{"formula": "TiHf2S3", "sg": "P-62c", "xc": "PET-OMAD-S (machine-learned potential)", "G_Hill [GPa]": 102.2, "Hill-averaged Young's modulus [GPa]": 250.0, "max. Γ phonon freq. (computed cell) [1/cm]": 381.7, "enthalpy of mixing ΔH_mix from the P-6m2 end members TiS and HfS [meV per atom]": 21.75, "Hill-averaged Poisson ratio": 0.223, "longitudinal acoustic velocity (polycrystalline average) [km s⁻¹]": 5.748}
{"formula": "BiPbPtO6", "sg": "P312", "xc": "HSE06", "elastic stiffness coefficient c33 [GPa]": 108.7, "elastic stiffness coefficient c44 [GPa]": 54.18, "Hill-averaged Poisson ratio": 0.294, "longitudinal acoustic velocity (polycrystalline average) [km s⁻¹]": 4.373, "vt (polycrystal) [km s⁻¹]": 2.361, "θD from elastic constants [K]": 327.9}
{"formula": "GaAlBaO4", "sg": "Cc", "xc": "PBEsol+D3", "directional harmonic mean hole mass ⟨1/mh*⟩⁻¹ [m_e]": 1.549, "enthalpy of mixing ΔH_mix from the Ama2 end members BaAl2O4 and BaGa2O4 [meV per atom]": 7.985}
{"formula": "SnBa3O4", "sg": "I4/mmm", "xc": "HISS", "mean atomic volume [Å3/atom]": 19.4}